triclinic ordered GeSe0.25S0.75 (P-1), sodium interstitial defect, alloy with an ordered atomic arrangement by HSE06 hybrid DFT (remark: the guest may have taken a host atom's site; this charge state isn't settled) → closest sodium–sulfur distance, charge state -1 2.72 angstrom